Computed values

c-Si, Sb_Si-v_Si pair, charge -2, spin 1/2, about D3d symmetry, nucleus: Si with 4 Si at 2.36 to 2.39 Å, 2.39 Å from the atom with the most spin, mean of 6 alike | DD-PBE0 on HSE06 geometries (remark: probably depends on the cell's size; sensitive to the k-mesh; rough, as it's sensitive to the k-mesh; the isotropic part lacks core polarization) | isotropic ²⁹Si hyperfine coupling a -9.71 MHz | axial ²⁹Si hyperfine coupling b (A∥ = a + 2b) -2.47 MHz